Simulation summary

optB86b-vdW gives HZO in R-3m, #166 an electron effective mass of 0.89 m_e. DFT (PBE) gives BaPbOS in R3m, #160 (uniaxial [0001] strain of +1%) an electron effective mass of 0.29 m_e. r2SCAN+D3(BJ) predicts that AlB<sub>7</sub>N<sub>8</sub> in Pmm2, #25 (remark: doubtful) has an electron effective mass of 0.82 m_e. DFT (LDA) predicts that PbGe3Se4 in Pm (+3% biaxial strain in the (001) plane) (remark: doubtful) has an electron effective mass of 0.30 m_e. DFT (LDA) predicts that Mg<sub>2</sub>Cd<sub>4</sub>S<sub>3</sub>Se<sub>3</sub> in P3m1, #156 (under 6 GPa pressure) has an electron effective mass of 0.13 m_e. DFT (PBE) predicts that SnSi2O6 in C222 (on the lattice of GeSi2O6) has an electron effective mass of 0.64 m_e. DFT (r2SCAN) gives B1 aluminum nitride (under 6 GPa pressure) an electron effective mass of 0.40 m_e. DFT (r2SCAN) gives Sr<sub>2</sub>HfZrO<sub>6</sub> in Amm2, #38 an electron effective mass of 0.72 m_e. DFT (PBE) predicts that hexagonal BTO in P6<sub>3</sub>/mmc, #194 (uniaxial [0001] strain of +2%) has an electron effective mass of 0.73 m_e. Measurements on unstrained BaTiO3 (P4mm) find an electron mass of 6.5 m_e. DFT (r2SCAN) predicts that MgZn<sub>5</sub>O<sub>6</sub> in Cm, #8 has an electron effective mass of 0.23 m_e. r2SCAN+rVV10 predicts that AlB<sub>2</sub>N<sub>2</sub>As in Cm, #8 has an electron effective mass of 0.48 m_e. DFT (PBE) gives Na<sub>3</sub>VAs<sub>2</sub>Cl<sub>2</sub> in Fmm2, #42 (remark: doubtful) an electron effective mass of 3.49 m_e.